Calculated properties

MgAl2O4 spinel, Ta substitutional on Mg; DD-RSH-CAM; shortest Ta–O bond length, q = +3: 1.83 Å; tantalum displacement from the lattice site in the +3 charge state: 0.00 Å; shortest Ta–O bond length, q = +2: 1.92 Å; tantalum displacement from the lattice site in the +2 charge state: 0.01 Å; shortest Ta–O bond length, q = +1: 2.01 Å; tantalum displacement from the lattice site in the +1 charge state: 0.01 Å